| Formula | Symmetry | Case | Method | Remark | Defect formation energy [eV] |
|---|---|---|---|---|---|
| ordered Hg₀.₁₂₅Zn₀.₈₇₅S | Cm | v(Zn)⁰ (site 4 of 7), relative to the pure elements, supercell of 32 atoms | hybrid DFT (HSE06) | doubtful: it includes the strain energy of another functional's geometry | 5.29 |
| Mo₃VS₆Se₂ | P3m1 | neutral vanadium on the sulfur site (site 6 of 6), relative to the pure elements, supercell of 36 atoms | MACE-MPA-0 (machine-learned potential) | doubtful: it includes the strain energy of another functional's geometry | 3.46 |
| SrRhO₆At | P312 | Atᵢ⁰, relative to the pure elements, supercell of 27 atoms | DFT (r2SCAN) | - | 4.23 |
| cubic gallium nitride | - | v(N)⁰, gallium-rich, 32 atoms/cell | DFT (PBEsol) | - | 2.72 |
| YBr₃ (yttrium bromide) | - | v(Br)⁰ in a sheet, bromine-rich, 32 atoms/cell | r2SCAN+rVV10 | doubtful: it includes the strain energy of another functional's geometry | 4.77 |
| Nb2Cr3Co | R-3m | neutral Nb vacancy, 24-atom cell, from the pure elements | TM | doubtful: it includes the strain energy of another functional's geometry | 4.03 |
| TiNiCu₄Al₂ | Pmmm | Ni(Ti)⁰, relative to the pure elements, supercell of 32 atoms | SCAN+rVV10 | doubtful: it includes the strain energy of another functional's geometry | 0.39 |
| Ti8C3N5 | P-1 | neutral N-on-C antisite (site 2 of 2), 32-atom cell, from the pure elements | r2SCAN+rVV10 | - | -1.78 |
| CdZn₃STe₃ | Pmm2 | v(Cd)⁰, relative to the pure elements, supercell of 32 atoms | hybrid DFT (HSE06) | doubtful: it includes the strain energy of another functional's geometry | 2.92 |
| InGaAl₃Sb₅ | Imm2 | In(Al)⁰ (site 3 of 3), relative to the pure elements, supercell of 50 atoms | hybrid DFT (HSE06) | doubtful: it includes the strain energy of another functional's geometry | 0.15 |
| In2AlAs2Sb | P1 | neutral In vacancy (site 2 of 4), 24-atom cell, from the pure elements | vdW-DF3-opt2 | doubtful: it includes the strain energy of another functional's geometry | 1.98 |
| Sc₈Se | P6̄2m | v(Sc)⁰ (12-fold site), selenium-rich, 27 atoms/cell | DFT (PBEsol) | - | 1.59 |
| BaTiO₃ (BTO) | C2/m | v(O)⁰ (site 3 of 3), relative to the pure elements, supercell of 30 atoms | r2SCAN+rVV10 | doubtful: it includes the strain energy of another functional's geometry | 6.11 |
| YAlSn₂ | P4/mmm | Al(Sn)⁰, relative to the pure elements, supercell of 32 atoms | hybrid DFT (HSE06) | doubtful: it includes the strain energy of another functional's geometry | 0.08 |
| Ti₄ZnN₂ | Cmcm | Cᵢ⁰, relative to the pure elements, supercell of 42 atoms | SevenNet-0 (machine-learned potential) | - | 0.85 |
| Ga₆AsSb₅ | C2 | Fᵢ⁰, relative to the pure elements, supercell of 36 atoms | BEEF-vdW | doubtful: it includes the strain energy of another functional's geometry | -2.00 |
| ordered Hf₂.₅Ti₂.₅Ge₃ | Amm2 | v(Ge)⁰ (site 3 of 4), relative to the pure elements, supercell of 32 atoms | hybrid DFT (HSE06) | doubtful: it includes the strain energy of another functional's geometry | 4.46 |
| InGa₆Sb₇ | Cm | v(Ga)⁰ (site 4 of 6), relative to the pure elements, supercell of 42 atoms | MACE-MPA-0+D3(BJ) (machine-learned potential) | - | 1.50 |
| V₅GaGe₂ | C2/c | Va(V)⁰ (6-fold site), relative to the pure elements, supercell of 32 atoms | rev-vdW-DF2 | doubtful: it includes the strain energy of another functional's geometry | 2.09 |
| Zr₈CN₇ | P4/mmm | v(N)⁰ (site 3 of 4), relative to the pure elements, supercell of 32 atoms | PET-MAD-S 1.6 (machine-learned potential) | - | 3.26 |
| Y₅Sc₃Sb₈ | R3̄m | Sc(Y)⁰ (site 1 of 3), relative to the pure elements, supercell of 32 atoms | hybrid DFT (HSE06) | doubtful: it includes the strain energy of another functional's geometry | 0.49 |
| Au₃In | Pm3̄m | v(Au)⁰, gold-rich, 32 atoms/cell | DFT (r2SCAN) | doubtful | -0.01 |
| Zr₃Ti₄NiSi₈ | Pm | Niᵢ⁰, relative to the pure elements, supercell of 32 atoms | DFT-LDA | doubtful: it includes the strain energy of another functional's geometry | -1.00 |
| Zn₇S₃Te₄ | Imm2 | v(S)⁰ (site 2 of 2), relative to the pure elements, supercell of 28 atoms | DFT (PBEsol) | - | 3.35 |
| Ba₈RhPtAg₂ | P2/m | v(Ag)⁰, relative to the pure elements, supercell of 24 atoms | r2SCAN+SOC | doubtful: it includes the strain energy of another functional's geometry | 0.31 |
| CdHg2S3 | C2 | neutral S vacancy (3-fold site), 24-atom cell, from the pure elements | r2SCAN+D3(BJ) | - | 1.79 |
| ordered ZnS₀.₆₂₅Se₀.₃₇₅ | R3m | v(Zn)⁰ (site 8 of 8), relative to the pure elements, supercell of 48 atoms | DFT (r2SCAN) | - | 4.31 |
| NaCaIrH₆ | F4̄3m | v(Ir)⁰, relative to the pure elements, supercell of 72 atoms | r2SCAN+D3(BJ)-ATM | - | 9.41 |
| La13Zn2 | P-1 | neutral La interstitial, 30-atom cell, La-rich | r2SCAN+D4 | - | 0.78 |
| SiO₂ (silica) | Cmc2₁ | Oᵢ⁰, oxygen-rich, 24 atoms/cell | LAK | doubtful: it includes the strain energy of another functional's geometry | 1.89 |
| Ba2NiGe | R3m | neutral Ba vacancy (site 2 of 2), 28-atom cell, from the pure elements | DFT (PBEsol) | - | 2.13 |
| Mg₂HgZn₃Te₆ | P3m1 | v(Te)⁰ (site 3 of 6), relative to the pure elements, supercell of 36 atoms | DFT (PBEsol) | - | 1.29 |